Computed values

r²SCAN+rVV10 gives Y,Ce-codoped polar orthorhombic (Pca2_1) Hf0.5Zr0.5O2 with Y on 12.5% and Ce on 6.25% of the cation sites and compensating vacancies on 3.12% of the O sites (fully relaxed Hf13Zr13Y4Ce2O62 supercell, one special quasi-random structure) (remark: the polar phase is strongly distorted; a more distorted form of the stress-free polar phase is lower) a volume per cation site of 34.51 Å³ and a mean polar displacement of the anions from their fluorite sites of 0.178 Å.
r²SCAN+rVV10 predicts that HfO2 + 9.38 at.% Si (cation basis), orthorhombic Pbca, antipolar (fully relaxed Hf29Si3O64 supercell, one special quasi-random structure) has a volume per cation site of 32.35 Å³.
r²SCAN+rVV10 predicts that layered hexagonal (held flat) GaN with Sc on 50% of the cation sites (clamped to the wurtzite phase's (0001) plane at 0% biaxial strain, one quasi-random Ga24Sc24N48 cell) has a volume per cation site of 23.29 Å³, a c/a ratio of 1.389 and a mean in-plane stress (positive if tensile) of -17.3 GPa.
r²SCAN+rVV10 gives wurtzite Al0.75Sc0.25N with Gd on 2.08% of the cation sites (stress-free, one quasi-random Al35Sc12GdN48 cell, lowest unconstrained path found for polarization reversal in 48 formula units) (remark: 4f levels left out) a volume per cation site (at the transition state) of 22.99 Å³, a c/a ratio (at the transition state) of 1.544 and a theoretical band gap (at the transition state) of 3.34 eV.